Calculated properties

MnCd6O8 (Fm-3m) by r2SCAN+U -> bulk modulus 140 GPa
Co4ZrGdB4 (P4/mmm) by DFT (r2SCAN) -> bulk modulus 184 GPa